Formula, Case, Functional, Remark, ⁷¹Ga QCC (C_Q) [MHz], EFG asymmetry parameter η
InGaZnO4 in a low-density amorphous state at 4.75 g/cm³, "Ga atom (bonded to 4 O; 3.32 Å from the defect) at interstitial H (charge -1; as H on metal; nearest metals Zn at 1.7 Å, In at 2.2 Å, In at 2.2 Å, Ga at 2.9 Å and In at 3.3 Å)", r2SCAN, such values missed their lab check; a learned potential made the glass; usually not the lowest form at this charge; includes a lasting rearrangement of the glass, 8.6, 0.83